{"formula": "monoclinic hafnium oxide", "case": "nearest-neighbor La_Hf–Nb_Hf pair, charge -1, spin 1/2, about C1 symmetry, nucleus: Nb with 7 O at 1.97 to 2.27 Å, part of the defect and with the most spin", "xc": "r²SCAN on HSE06 geometries", "remark": "transition-metal guests' couplings missed their lab check; the orbital term is left out, and may be large; in a test radical the isotropic part was over 25% off the all-electron value", "anisotropic hyperfine constant b of ⁹³Nb (A∥ = a + 2b) [MHz]": -89.1}
{"formula": "monoclinic zirconia", "case": "nearest-neighbor Nb_Zr–Oᵢ pair, charge -2, spin 1/2, about C1 symmetry, nucleus: Nb with 8 O at 2.04 to 2.39 Å, part of the defect and with the most spin", "xc": "DD-PBE0 on HSE06 geometries", "remark": "transition-metal guests' couplings missed their lab check; the orbital term is left out, and may be large", "anisotropic hyperfine constant b of ⁹³Nb (A∥ = a + 2b) [MHz]": 97.9}